DFT results

[optPBE-vdW] La4CoCl5 (C2/m, no. 12), neutral Cl-site vacancy (V_Cl) (site 1 of 3), 30-atom supercell, referenced to the pure elements (remark: doubtful: it includes the strain energy of another functional's geometry): E_form = 4.42 eV